We ran r2SCAN with spin–orbit coupling + Boltzmann transport with a constant relaxation time on ZrCuGeAs (P4/nmm, tetragonal) (r2SCAN structure) (remark: the same calculation in r2SCAN missed its lab check on Hall coefficients for a constant mean free path; a component's sign depends on the scattering that is assumed; so anisotropic that a polycrystal's value can lie far from the mean) and found that its ordinary Hall coefficient R0 at 295 K in a weak field parallel to a (negative for electron-like carriers) is -10.6 ×10⁻¹⁰ m³/C, its 295 K low-field ordinary Hall coefficient (B along c, electrons negative, holes positive) is 4.45 ×10⁻¹⁰ m³/C and its direction-averaged initial slope dρ_H/dB of the ordinary Hall resistivity at 295 K (negative if electron-like) is -5.56 ×10⁻¹⁰ m³/C.
We ran r2SCAN with spin–orbit coupling + Boltzmann transport with a constant mean free path on SnNbS2 (P63/mmc, hexagonal) (r2SCAN structure) (remark: the same calculation in r2SCAN missed its lab check; the mean Hall coefficient's sign depends on the scattering that is assumed; so anisotropic that a polycrystal's value can lie far from the mean) and found that its ordinary Hall coefficient R0 at 295 K in a weak field parallel to a (negative for electron-like carriers) is 6.11 ×10⁻¹⁰ m³/C, its 295 K low-field ordinary Hall coefficient (B along c, electrons negative, holes positive) is 0.677 ×10⁻¹⁰ m³/C and its direction-averaged initial slope dρ_H/dB of the ordinary Hall resistivity at 295 K (negative if electron-like) is 4.30 ×10⁻¹⁰ m³/C.